Relaxed structures from a DFT study of Mn on Ga's site in GaAlAs2 (P-4m2)

They can include metastable forms and reference structures, such as a clean host or a free molecule. Learned potentials proposed many of the starting structures, and made any amorphous part.

A periodic cell (Al12As24Ga11Mn, charge +4, net moment 2 μB), relaxed in HSE06:
48
Lattice="-4.0142 -8.0284 -5.6691 4.0142 -8.0284 5.6691 -8.0284 4.0142 5.6691" pbc="T T T"
Mn -4.005 -8.017 -5.648
Al -6.052 -6.027 -2.838
As -2.016 -12.02 -1.408
As -6.013 -8.023 -1.414
As -2.004 -8.032 -1.404
As -6.029 -4.024 -1.415
As -2.014 -4.035 -1.417
Ga -4.005 -8.035 -0.026
Ga -8.023 -4.011 0.014
Ga -4.014 -4.029 -0.025
As -0.005 -13.99 1.449
As -4.007 -10.025 1.448
As -8.029 -6.027 1.421
As -4.006 -6.013 1.441
As -0.021 -2.067 1.432
As -8.034 -2 1.42
As -4.027 -2.022 1.42
As 0.011 -10.028 1.451
As 0.014 -6.036 1.451
Al -6.035 -10.001 2.808
Al -1.996 -10.038 2.836
Al -10.021 -6.008 2.817
Al -6.015 -6.026 2.812
Al -1.998 -6.025 2.828
Al -10.013 -2.031 2.824
Al -6.027 -2.022 2.808
Al -2.047 -1.998 2.823
As -5.998 -12.031 4.214
As 1.986 -8.04 4.241
As -6.02 -0.013 4.238
As -6.013 -8.013 4.251
As -2 -8.027 4.254
As -6.035 -4.008 4.254
As -2.01 -3.99 4.257
Ga -8.014 -7.987 5.627
Ga -4.003 -8.025 5.648
Ga -4.027 -4.034 5.63
Ga -8.017 -0.046 5.622
Ga -4.015 -0.008 5.631
Ga -0.021 -8.028 5.703
Ga -8.02 -4.027 5.665
Ga -0.005 -4.004 5.65
As -4.013 -6.02 7.085
As -0.01 -6.002 7.097
As -4.013 -1.998 7.078
Al -5.993 -6.065 8.484
Al -2.029 -6.043 8.485
Al -5.988 -1.98 8.493

A periodic cell (Al12As24Ga11Mn, charge +2, net moment 2 μB), relaxed in DD-RSH-CAM:
48
Lattice="-4.0142 -8.0284 -5.6691 4.0142 -8.0284 5.6691 -8.0284 4.0142 5.6691" pbc="T T T"
Mn -4.01 -8.03 -5.626
Al -6.048 -6.019 -2.816
As -2.014 -12.046 -1.401
As -6.008 -8.036 -1.436
As -2.004 -8.034 -1.432
As -6.03 -4.004 -1.416
As -2.019 -4.003 -1.423
Ga -4.005 -8.018 -0.009
Ga -8.024 -4.018 0.039
Ga -4.016 -4.025 0.003
As -4.015 -10.026 1.423
As -0.001 -10.016 1.44
As -8.025 -6.038 1.425
As -4.009 -6.023 1.426
As 0.001 -6.028 1.428
As -8.028 -1.995 1.432
As -4.013 -2.014 1.423
As -0.008 -13.947 1.483
As 0.007 -2.115 1.47
Al -6.034 -10.004 2.81
Al -2.014 -10.039 2.832
Al -10.018 -6.033 2.84
Al -6.011 -6.025 2.824
Al -2.004 -6.015 2.828
Al -10.018 -2.011 2.841
Al -6.016 -2.02 2.823
Al -2.021 -2.02 2.835
As -5.961 -12.043 4.182
As -6.011 -8.025 4.239
As -2.01 -8.029 4.229
As 1.939 -8.017 4.183
As -6.022 -4.02 4.225
As -2.016 -4.021 4.245
As -6.008 -0.012 4.231
Ga -8.017 -7.994 5.638
Ga -8.015 -4.011 5.643
Ga -8.021 -0.037 5.619
Ga -4.008 -8.031 5.662
Ga -0.022 -8.032 5.695
Ga -4.025 -4.014 5.656
Ga -0.02 -4 5.669
Ga -4.003 -0.007 5.653
As -4.013 -6.021 7.077
As -0.003 -6.008 7.096
As -4.014 -2.012 7.079
Al -6 -6.05 8.474
Al -2.027 -6.053 8.481
Al -6.009 -1.963 8.474

A periodic cell (Al12As24Ga11Mn, charge +2, net moment 4 μB), relaxed in DD-RSH-CAM:
48
Lattice="-4.0142 -8.0284 -5.6691 4.0142 -8.0284 5.6691 -8.0284 4.0142 5.6691" pbc="T T T"
Al -6.04 -6.028 -2.841
As -2.015 -12.062 -1.405
As -6.014 -8.035 -1.422
As -2.003 -8.029 -1.424
As -5.991 -4.013 -1.426
As -1.996 -3.993 -1.418
Ga -4.006 -8.017 -0.017
Ga -8.003 -4.021 -0.009
Ga -3.995 -4.018 -0.01
Mn -0.006 -0.005 -0.003
As -4.018 -10.029 1.428
As -0.011 -10.024 1.431
As -8.023 -6.031 1.432
As -4.016 -6.021 1.436
As -0.009 -6.022 1.429
As -8.021 -2.008 1.426
As -4.01 -2.005 1.416
As 0.017 -13.96 1.5
As 0.021 -2.103 1.494
Al -6.026 -10.026 2.821
Al -2.017 -10.036 2.822
Al 1.992 -10.028 2.817
Al -10.016 -6.034 2.846
Al -6.02 -6.019 2.824
Al -2.012 -6.016 2.822
Al 1.989 -6.019 2.813
Al -10.007 -1.994 2.844
Al -6.011 -2.009 2.811
Al -2.016 -2.013 2.826
As -5.928 -12.049 4.204
As -6.026 -8.025 4.248
As -2.043 -8.027 4.239
As 1.947 -8.018 4.213
As -6.022 -4.011 4.237
As -6.007 -0.012 4.24
As -2.019 -4.02 4.255
Ga -8.032 -8.018 5.642
Ga -0.026 -8.038 5.621
Ga -8.023 -4.007 5.642
Ga -8.014 -0.006 5.631
Ga -4.026 -8.028 5.657
Ga -4.027 -4.013 5.66
Ga -0.015 -4.008 5.661
Ga -4.006 -0.005 5.656
As -4.027 -6.02 7.104
As -0.005 -6.026 7.088
As -4.021 -2.013 7.106
Al -2.014 -6.039 8.482

A periodic cell (Al12As24Ga11Mn, net moment 4 μB), relaxed in DD-RSH-CAM:
48
Lattice="-4.0142 -8.0284 -5.6691 4.0142 -8.0284 5.6691 -8.0284 4.0142 5.6691" pbc="T T T"
Mn -4.014 -8.025 -5.667
Al -1.993 -10.056 -2.812
Al -6.039 -6.002 -2.811
As -2.007 -12.078 -1.431
As -6.03 -8.025 -1.422
As -2.001 -8.024 -1.438
As -6.005 -3.992 -1.411
As -1.993 -3.977 -1.421
Ga -8.034 -8.027 0.007
Ga -4.008 -8.017 -0.017
Ga -8.021 -4.014 -0.019
Ga -3.998 -4.001 0.003
As -4 -10.026 1.398
As -0.01 -10.046 1.401
As -8.029 -6.018 1.432
As -4.018 -6.016 1.419
As -0.016 -6.016 1.411
As -8.027 -2.004 1.424
As -4.013 -1.998 1.433
As 0.003 -13.989 1.526
As 0 -2.06 1.518
Al -5.995 -10.055 2.806
Al -2.007 -10.039 2.82
Al -6.022 -6.025 2.83
Al -2.017 -6.023 2.827
Al -6.023 -2.002 2.828
Al -10.012 -1.981 2.856
Al -2.019 -2.023 2.864
As -5.963 -12.041 4.199
As -6.027 -8.045 4.222
As -2.034 -8.034 4.228
As 1.949 -8.032 4.192
As -6.017 -4.015 4.233
As -6.015 0.012 4.229
As -2.021 -4.037 4.257
Ga -8.029 -8.055 5.644
Ga -0.012 -8.043 5.624
Ga -8.028 -4.011 5.647
Ga -4.03 -8.03 5.66
Ga -4.022 -4.025 5.68
Ga 0.003 -4.021 5.664
Ga -8.016 0.022 5.654
As -4.011 -6.035 7.104
As 0.014 -6.044 7.069
As -4.013 -2.012 7.096
Al -6.04 -6.009 8.473
Al -1.976 -6.007 8.479
Al -6.04 -2.026 8.474

A periodic cell (Al12As24Ga11Mn, charge -1, net moment 5 μB), relaxed in DD-RSH-CAM:
48
Lattice="-4.0142 -8.0284 -5.6691 4.0142 -8.0284 5.6691 -8.0284 4.0142 5.6691" pbc="T T T"
Al -2.018 -10.07 -2.822
Al -6.007 -5.99 -2.828
Al -2.012 -5.978 -2.817
As -2.002 -8.023 -1.46
As -1.995 -12.072 -1.425
As -6.02 -8.025 -1.445
As -6.011 -3.996 -1.412
As -1.978 -3.983 -1.414
Ga -0.009 -12.057 0.024
Ga -4.003 -8.019 -0.026
Ga -0.01 -8.024 -0.015
Mn -12.037 -4.013 0.003
Ga -8.025 -4.007 -0.014
Ga -3.993 -3.998 -0.003
Ga 0.011 -4.007 0.027
As -3.999 -10.022 1.398
As -0.014 -10.029 1.393
As -8.034 -6.021 1.427
As -4.016 -6.016 1.415
As -0.017 -6.03 1.408
As -8.037 -2.002 1.429
As -4.007 -2.002 1.434
As 0.01 -13.989 1.49
As 0.003 -2.071 1.486
Al -5.994 -10.047 2.816
Al -2.003 -10.035 2.826
Al 1.974 -10.024 2.82
Al -6.023 -6.027 2.829
Al -2.013 -6.027 2.833
Al 1.981 -6.041 2.82
Al -6.022 -2 2.83
Al -1.993 -2.035 2.849
As -5.951 -12.041 4.18
As -6.041 -8.036 4.23
As -2.038 -8.034 4.237
As 1.949 -8.035 4.18
As -6.02 -4.015 4.231
As -6.022 0.007 4.232
As -2.03 -4.034 4.259
Ga -0.003 -8.043 5.628
Ga -4.039 -8.026 5.668
Ga -4.027 -4.029 5.692
Ga 0.005 -4.023 5.663
Ga -4.011 0 5.663
As -4.018 -6.036 7.115
As 0.023 -6.045 7.069
As -4.015 -2.005 7.097
Al -1.97 -6.01 8.487

A periodic cell (Al12As24Ga11Mn, charge +4), relaxed in DD-RSH-CAM:
48
Lattice="-4.0142 -8.0284 -5.6691 4.0142 -8.0284 5.6691 -8.0284 4.0142 5.6691" pbc="T T T"
Al -6.016 -6.044 -2.839
As -2.008 -12.021 -1.422
As -6.034 -8.036 -1.422
As -2.013 -8.029 -1.415
As -6.018 -4.001 -1.422
As -1.999 -4.002 -1.434
Ga -4.005 -12.027 -0.021
Ga 0.001 -12.042 0.014
Ga -4.012 -8.055 -0.025
Ga -8.034 -4.043 -0.049
Ga -3.984 -4.045 -0.035
Mn -0.005 -0.03 0.008
As 0.001 -14.069 1.437
As -8.046 -6.025 1.411
As -4.024 -6.024 1.439
As -0.001 -6.02 1.441
As -8.036 -2.005 1.411
As -4.022 -2.005 1.408
As -0.011 -1.955 1.369
As -4.009 -10.023 1.468
As 0.002 -10.021 1.453
Al -6.027 -10.048 2.838
Al -1.99 -10.01 2.845
Al 2.008 -10.016 2.834
Al -10.031 -6.028 2.809
Al -6.035 -6.04 2.807
Al -2.003 -6.025 2.817
Al -10.02 -2.037 2.81
Al -6.012 -2.045 2.798
Al -2.002 -2.011 2.802
As -6.037 -4.022 4.244
As -2.005 -3.99 4.244
As -6.031 -0.024 4.221
As -6.066 -12.049 4.273
As -6.035 -8.016 4.265
As -2.008 -7.995 4.279
As 2.048 -8.002 4.291
Ga -4.012 -4.013 5.625
Ga -8 -0.026 5.648
Ga -4.02 -0.027 5.636
Ga -4.012 -8.015 5.662
Ga 0.018 -8.021 5.66
Ga -8.021 -4.027 5.663
As -4.024 -5.983 7.117
As -0.002 -5.978 7.123
As -4.018 -1.999 7.105
Al -2.011 -6.053 8.488
Al -6.012 -2.008 8.501

A periodic cell (Al12As24Ga11Mn, charge -2, net moment 4 μB), relaxed in DD-RSH-CAM:
48
Lattice="-4.0142 -8.0284 -5.6691 4.0142 -8.0284 5.6691 -8.0284 4.0142 5.6691" pbc="T T T"
Al -2.024 -10.066 -2.818
Al -6.003 -6.008 -2.826
Al -2.015 -5.981 -2.813
As -2.02 -8.023 -1.456
As -1.984 -12.074 -1.43
As -6.015 -8.024 -1.432
As -6.005 -3.994 -1.428
As -1.968 -3.98 -1.416
Ga 0.018 -12.061 0.036
Ga -8.005 -8.025 0.023
Ga -4.008 -8.016 0
Ga -0.029 -8.025 -0.016
Ga -8.027 -4.007 -0.026
Ga -3.986 -3.996 0.001
As -3.999 -10.027 1.392
As -0.019 -10.021 1.389
As -8.043 -6.005 1.428
As -4.023 -6.012 1.417
As -0.027 -6.039 1.404
As -8.041 -2.02 1.429
As -4.012 -2.004 1.437
As 0.007 -14.013 1.483
As -0.004 -2.046 1.479
Al -5.995 -10.032 2.806
Al -2.005 -10.019 2.826
Al 1.972 -10.024 2.816
Al -6.03 -6.041 2.83
Al -2.019 -6.043 2.835
Al 1.973 -6.043 2.818
Al -6.026 -1.986 2.832
Al -1.994 -2.017 2.852
As -5.951 -12.04 4.156
As -6.016 -8.039 4.235
As -2.031 -8.035 4.246
As 1.93 -8.037 4.177
As -6.038 -4.015 4.218
As -2.028 -4.035 4.244
As -5.997 0.01 4.241
Ga -4.019 -8.029 5.693
Ga -0.005 -8.045 5.654
Ga -4.037 -4.026 5.675
Ga 0.013 -4.027 5.661
Ga -7.992 0.011 5.71
As -4.021 -6.018 7.107
As 0.023 -6.042 7.069
As -4.024 -2.02 7.093
Al -1.97 -6.024 8.48
Mn -4.011 -4.013 11.314

A periodic cell (Al12As24Ga11Mn, charge +1, net moment 3 μB), relaxed in DD-RSH-CAM:
48
Lattice="-4.0142 -8.0284 -5.6691 4.0142 -8.0284 5.6691 -8.0284 4.0142 5.6691" pbc="T T T"
Al -6.044 -6.031 -2.844
As -2.026 -12.052 -1.419
As -6.016 -8.035 -1.437
As -2.007 -8.031 -1.442
As -5.981 -4.014 -1.44
As -1.993 -4.006 -1.438
Ga -8.011 -8.043 0.01
Ga -4.009 -8.019 -0.014
Ga -7.975 -4.021 -0.005
Ga -3.987 -4.024 -0.01
As -4.02 -10.026 1.419
As -0.011 -10.022 1.432
As -8.01 -6.03 1.422
As -4.011 -6.023 1.42
As -0.005 -6.025 1.416
As -8.008 -2.01 1.427
As -4.012 -2.008 1.4
As 0.007 -13.963 1.474
As 0.011 -2.105 1.474
Al -6.017 -10.026 2.843
Al -2.022 -10.031 2.831
Al 1.996 -10.026 2.831
Al -10.015 -6.029 2.831
Al -6.011 -6.021 2.831
Al -2.013 -6.018 2.825
Al 1.989 -6.018 2.826
Al -10.01 -2.008 2.827
Al -6 -2.015 2.823
Al -2.023 -2.011 2.825
As -5.926 -12.043 4.228
As -2.059 -8.023 4.239
As 1.928 -8.018 4.229
As -6.02 -4.015 4.235
As -2.021 -4.02 4.24
As -5.991 -0.014 4.236
As -6.025 -8.021 4.251
Ga -8.042 -8 5.64
Ga -0.054 -8.034 5.639
Ga -8.028 -4.012 5.643
Ga -8.009 -0.018 5.624
Ga -4.036 -8.022 5.688
Ga -4.022 -4.009 5.674
Ga -0.023 -4.003 5.67
As -4.022 -6.008 7.111
As -0.017 -6.023 7.085
As -4.015 -2.021 7.117
Al -2.014 -6.029 8.507
Mn -4.015 -4.023 11.327

A periodic cell (Al12As24Ga11Mn, charge +4, net moment 2 μB), relaxed in DD-RSH-CAM with forces of up to 0.10 eV/Å left:
48
Lattice="-4.0142 -8.0284 -5.6691 4.0142 -8.0284 5.6691 -8.0284 4.0142 5.6691" pbc="T T T"
Mn -4.003 -8.017 -5.642
Al -6.053 -6.019 -2.832
As -2.013 -12.034 -1.409
As -6.012 -8.021 -1.423
As -2.003 -8.035 -1.414
As -6.023 -4.015 -1.415
As -2.011 -4.026 -1.413
Ga -4.005 -8.027 -0.028
Ga -8.025 -4.006 0.008
Ga -4.011 -4.029 -0.017
As -4.008 -10.022 1.444
As -8.031 -6.025 1.421
As -4.008 -6.015 1.449
As 0.01 -6.037 1.45
As -8.033 -1.998 1.431
As -4.029 -2.016 1.425
As -0.001 -13.945 1.499
As 0.01 -10.03 1.454
As -0.017 -2.11 1.486
Al -6.031 -9.998 2.8
Al -2.001 -10.038 2.831
Al -10.015 -6.02 2.826
Al -6.02 -6.026 2.811
Al -2 -6.023 2.83
Al -10.008 -2.023 2.835
Al -6.027 -2.02 2.809
Al -2.053 -2.002 2.832
As -5.958 -12.032 4.174
As -6.015 -8.013 4.244
As -2.012 -8.029 4.244
As 1.942 -8.042 4.197
As -6.036 -4.008 4.245
As -6.015 -0.009 4.234
As -2.011 -3.997 4.256
Ga -8.014 -7.993 5.631
Ga -4.01 -8.027 5.649
Ga -4.032 -4.035 5.633
Ga -8.013 -0.038 5.625
Ga -4.012 -0.008 5.632
Ga -0.022 -8.033 5.686
Ga -8.022 -4.028 5.66
Ga -0.005 -4.005 5.652
As -4.011 -6.022 7.09
As -0.003 -6.01 7.094
As -4.014 -2 7.083
Al -5.994 -6.068 8.478
Al -2.02 -6.045 8.477
Al -5.994 -1.982 8.485
